Q: What does r²SCAN+D3(BJ) give for a sheet of ScSbSe2Te (Cm) (1 layer)?
A: The energy of formation is -0.93 eV/atom.

Task: estimate the HSE result for Y substituting for Hf (site 2 of 2) in Hf2Pt3Ni3 (P63/mmc) (1 in 12).
Answer: substitution energy 0.33 eV

Task: estimate the r²SCAN result for Sc7MoN8 (P4/mmm) (pair in the far arrangement).
Answer: shortest distance between the two Mo atoms 4.441 Å

Task: estimate the HSE result for K_Ba in Ba2Au4Sn3Sb (C222) (1/6 substitution).
Answer: density of states within about 0.4 eV of the Fermi level 0.401 states/eV per atom

Q: What does rVV10 give for Ge substituting for Mn (next to 3 F and 3 S) in LiMn3S4F2 (P-3m1) (1 in 9)?
A: The substitution energy is 0.21 eV.

Task: estimate the optB88-vdW result for In substituting for Ti in TiS2 (I41/amd) (1 in 8).
Answer: calculated gap between filled and empty levels 0.000 eV

Task: estimate the HISS result for a (010)-oriented Ba3SiI2 surface (Fddd) (d_slab = 10.4 Å).
Answer: ionization energy 2.82 eV

Task: estimate the PBEsol+D3(BJ) result for a (11-20)-oriented InAuSb2 surface (P3m1) (d_slab = 8.6 Å).
Answer: work function 4.24 eV

Task: estimate the r²SCAN+D3(BJ) result for Ge substituting for Ga (site 4 of 6) in Ga3P2As (P3m1) (1 in 18) (remark: doubtful).
Answer: net spin moment of the cell 0.250 μB and largest spin moment on one atom 0.038 μB

Q: What does HSE give for Zr_La (site 2 of 2) in La6RuIr2Rh (R3) (1/18 substitution)?
A: The density of states within about 0.4 eV of the Fermi level is 0.469 states/eV per atom.

Task: estimate the GGA-PBEsol result for Bi substituting for S (site 1 of 3) in Li2B2S5 (Cmcm) (1 in 30).
Answer: net spin moment of the cell 1 μB and largest spin moment on one atom 0.159 μB

Q: What does PET-MAD-S 1.6 (machine-learned potential) give for Sn3Si4C3 (Cm)?
A: The volume is 16.5 Å³/atom.

Task: estimate the GGA-PBEsol result for a (100)-oriented HfFeGe surface (P4/nmm) (d_slab = 9.6 Å).
Answer: net moment 0.19 μB/atom

Task: estimate the PBEsol+DMFT result for a (010)-oriented NbWMo2 surface (Immm) (d_slab = 9.0 Å).
Answer: largest lasting moment of a d shell in the paramagnet 0.112 μB, largest instantaneous moment of a d shell 1.797 μB and mass enhancement of the quasiparticles 1.089

Q: What does GGA-PBEsol give for Pb_Te^{0} in Pb4SSe2Te (P2/m) (calculated in a cell of 32 atoms) (remark: doubtful: the moment doesn't fit the electron count, so bands are partly filled on this k-mesh)?
A: The net spin moment of the cell is 1.112 μB and the largest spin moment on one atom is 0.235 μB.

Task: estimate the SevenNet-l3i5 (machine-learned potential) result for ZnCd3SSeTe2 (Pm).
Answer: energy of formation -0.53 eV/atom

Task: estimate the MACE-MPA-0 (machine-learned potential) result for a (001)-oriented RuNiAl surface (Cmcm) (d_slab = 3.8 Å).
Answer: surface energy 1.94 J/m2

Q: What does PBEsol+U give for RbUO3 (Pm-3m)?
A: The net moment is 0.20 μB/atom.

Task: estimate the SCAN+rVV10 result for a (100)-oriented CaPtGe surface (Imm2) (d_slab = 8.6 Å) (remark: doubtful: it includes the strain energy of another functional's geometry).
Answer: surface energy 1.37 J/m2

Task: estimate the r²SCAN+SOC result for Ge_Au in B11 TiAu (P4/nmm) (1/16 substitution) (remark: doubtful: it includes the strain energy of another functional's geometry).
Answer: substitution energy 0.54 eV

Task: estimate the r²SCAN result for HfZr2Ru9C3 (P-3m1).
Answer: energy of formation -0.41 eV/atom

Task: estimate the GGA-PBEsol result for Pd2AuCu2 (C2/m).
Answer: bulk modulus 183 GPa

Q: What does PET-OMat-S (machine-learned potential) give for a (100)-oriented KGeNO surface (Pca21) (d_slab = 5.7 Å)?
A: The surface energy is 0.73 J/m2.

Q: What does WC give for ZrSe2 (Pca21)?
A: The hole mass (harmonic mean over directions) is 0.280 m_e.